Simulation summary

formula	space group	system	method	remark	result
CaYO4 (010) surface	Cm	film 5.6 angstroms in thickness	PBEsol	-	electronic DOS in a window of about ±0.2 eV centered on the Fermi energy 1.136 states/eV per atom
MgPb2SSe2 (11-20) surface	P3m1	film 10.2 angstroms in thickness	SCAN+rVV10	doubtful: it includes the strain energy of another functional's geometry	surface energy 0.5 J/m²
Hf3N4 (11-20) surface	R-3m	film 8.5 angstroms in thickness	HSE06	-	surface energy 2.3 J/m²
Al4CO4	Cmc21	Pd_{Al} center (site 2 of 3), 1 out of 24	mTASK	-	net spin magnetisation per cell 0.998 μB; largest local spin magnetic moment μ_spin 0.580 μB
CsRb3C4O4	Amm2	-	MACE-MPA-0 (machine-learned potential)	-	maximum zone-centre phonon frequency ω_max of the modelled cell 1931 cm⁻¹
NbSn2S4Se2	C2/m	ultrathin sheet, 2-layer-thick film	TM	-	work function 5.5 eV
BaSr2Mn2Si4O14	C2	neutral Si vacancy (site 1 of 2), 46-atom cell, from the pure elements	r2SCAN	-	defect formation enthalpy ΔHf 9.8 eV
Mo3S3Se2Te	P3m1	neutral Mo vacancy (next to 6 S), 36-atom cell	r2SCAN+D3(BJ)	doubtful: the moment doesn't fit the electron count, so bands are partly filled on this k-mesh	net spin magnetisation per cell 3.133 μB; largest local spin magnetic moment μ_spin 0.270 μB